{"compound": "TaCo4Al5 intermetallic", "space_group": "P4/mmm", "method": "vdW-DF2", "computed Eg [eV]": 0.00}
{"compound": "SiC", "space_group": "P3m1", "method": "LDA", "computed minimum direct energy gap [eV]": 2.882, "lab value": "SiC (3C, F-43m): smallest direct gap = 5.8 eV (X5v-X1c critical point transition, assigned with band calculation, reflectivity)"}
{"compound": "GaAl3P2Sb2", "space_group": "Amm2", "method": "r2SCAN", "computed minimum direct energy gap [eV]": 0.825}
{"compound": "Cu2CrGeSe4", "space_group": "Pmn21", "method": "r2SCAN", "mean atomic volume [Å^3/atom]": 22.2}
{"compound": "pyrite-type PtP2", "space_group": "Pa-3", "method": "HSE06", "computed minimum direct energy gap [eV]": 2.099}
{"compound": "HgGa4As4Se", "space_group": "R3m", "method": "r2SCAN", "computed Eg [eV]": 0.48}
{"compound": "Pd3GeSe5", "space_group": "R3", "method": "LDA", "near-Fermi-level density of states (DOS, window half-width ≈ 0.2 eV) [states/eV per atom]": 0.384}
{"compound": "Ru3Ge (ruthenium germanide)", "space_group": "Fm-3m", "method": "HSE06", "computed Eg [eV]": 0.00}
{"compound": "ordered PdCoSi0.75Ge0.25", "space_group": "Pm", "method": "r2SCAN", "near-Fermi-level density of states (DOS, window half-width ≈ 0.4 eV) [states/eV per atom]": 0.481, "spin polarization near EF [%]": -28.51, "maximum site-projected spin moment [μB]": 1.534}
{"compound": "Fe4PtNi intermetallic", "space_group": "Cmmm", "system": "+1.6% biaxial strain in the (001) plane, other dimensions held", "method": "r2SCAN", "near-Fermi-level density of states (DOS, window half-width ≈ 0.2 eV) [states/eV per atom]": 0.769, "spin polarization near EF [%]": -62.47, "maximum site-projected spin moment [μB]": 2.960}
{"compound": "Ru2NiAl", "space_group": "Fm-3m", "system": "-1% biaxial strain in the (001) plane", "method": "r2SCAN", "mean atomic volume [Å^3/atom]": 12.6}
{"compound": "CdS", "space_group": "Cmc21", "method": "PBEsol", "crystal density [g/cc]": 4.823, "average nearest-neighbor distance ⟨dNN⟩ [angstrom]": 2.526, "lattice parameter a [angstrom]": 4.133, "cell parameter along the b axis [angstrom]": 7.158, "c-axis lattice parameter [angstrom]": 6.725, "avg. NN distance at the Cd site (4 neighbors) [angstrom]": 2.528, "lab value": "CdS (P63mc): density = 4.82 g/cm³ (300 K)"}